DFT results

bare Mo(110) vs. a-HfO2 (6.7 OH/nm²), initial uptake of Mo(C6H6)2 with no inhibitor, precursor pressure at the surface 10 Pa | transition-state theory on optB88-vdW//r2SCAN+rVV10 (no better than guessing on published processes) (remark: r2SCAN+rVV10 missed its lab check on sticking probabilities; first steps on ideal surfaces, not a film's selectivity; one patch of a glass that a learned potential made; this approach missed its lab check on selectivity; uptake on HfO2 is rough; uptake on Mo(110) may be too high) | log10 of the uptake rate ratio of Mo(110) to HfO2 at 250 °C 8.3 | log10 of the uptake rate ratio of Mo(110) to HfO2 at 350 °C 7.5